First-principles data

Within HSE06, WCuNi2 in I-4m2 (on the lattice of WPtNi2) is found to have a calculated band gap of 0.00 eV. CaIn₂PbCl₆ in R3 was studied in r2SCAN, where its volume equals 32.0 Å³ per atom. H₄SnAs₂F₂ in C2/m was studied in r²SCAN+D3(BJ), where its calculated smallest direct gap equals 1.025 eV. Na₂CdSiSeTe₃ in Cm was studied in r2SCAN, where its volume equals 31.2 Å³ per atom. Within r2SCAN, CdIn2SiAs4 in I-42m is found to have a mean electron effective mass of 0.04 electron masses. Within r2SCAN, AgGaSiSe4 in I-4 is found to have a mean electron effective mass of 0.22 electron masses. Ir₄Sb₃AsTe₄ in Cm was studied in HSE06, where its transverse speed of sound in a polycrystal equals 2.784 km/s and its elastic Debye temperature equals 327.4 K. Within HSE06, Al₄P₃As in P4̄m2 (+1% biaxial strain in the (001) plane) (remark: without LO-TO splitting) is found to have a highest zone-center phonon frequency of 465 cm⁻¹. MgSn₃ in I4/mmm was studied in PBEsol, where its calculated band gap equals 0.00 eV. Within r2SCAN, HfTaIn₄ in P4/mmm (+1% biaxial strain in the (001) plane) is found to have a volume of 22.6 Å³ per atom. Zn₄SSe₂Te in C2/m was studied in PBEsol, where its lowest optical phonon at the zone centre (negative if imaginary) equals -40.01 cm⁻¹. silver(I) fluoride in I4/mmm was studied in r²SCAN+rVV10 (remark: without LO-TO splitting), where its highest zone-center phonon frequency equals 261 cm⁻¹. Within r²SCAN+D3(BJ), Zr₂Te₃SeCl₄ in Cm is found to have a hole mass (harmonic mean over directions) of 0.744 m_e, a highest zone-centre vibration of the computed cell of 281.1 cm⁻¹ and an energy of mixing from ZrSe2Cl2 and ZrTe2Cl2 in the C2/m structure of -10.62 meV/atom. Ca₂AlBiO₆ in R3 was studied in DSH, where its calculated smallest direct gap equals 4.762 eV. CsAg2F3 in Immm was studied in PET-MAD-S 1.6 (machine-learned potential), where its lowest optical phonon at the zone centre (negative if imaginary) equals 26.39 cm⁻¹. AgCd2AlTe4 in I-42m (+3% biaxial strain in the (001) plane) was studied in r²SCAN+D3(BJ)-ATM, where its energy relative to the unstrained cell equals 7.051 meV/atom and its mean in-plane stress, positive in tension equals 1.128 GPa.